compound; symmetry; theory; calculated smallest valence-to-conduction band separation at the same k-point [eV]; calculated E_gap with SO coupling [eV]; experiment
CsGeTaS5; P-1; hybrid DFT (HSE06); 1.85; 1.84; CsGeTaS5 (triclinic): band gap 1.99 eV